Computed values

Within SG4, BaAuIn in #187 is found to have a ρλ perpendicular to the c-axis of 16.75 10⁻¹⁶ Ω m² and a c-axis resistivity–mean free path product of 14.37 10⁻¹⁶ Ω m².